At the PET-MAD-S 1.6 (machine-learned potential) level, Ti replacing Nb (site 2 of 2) in NbRh in Pmma, orthorhombic (1/12 substitution) shows a substitution energy of -0.6 eV.

According to r2SCAN+SOC, the (110) LaScAgGa surface in F-43m, cubic (5.1 Å thin film) has an electron affinity of 2.7 eV.

At the r2SCAN meta-GGA level, the (010) Cu2HgSiSeTe3 surface in Cm, monoclinic (4.3 Å thin film) (remark: doubtful: the cells may differ in a second way, such as a distortion that only some of them made, so their differences needn't come from the stated change) shows an electron affinity of 4.4 eV.

At the r2SCAN+rVV10 level, the (101) surface of Sc3PdNi2 in P4/mmm (12.0 Å film) shows a surface energy of 2.1 J/m².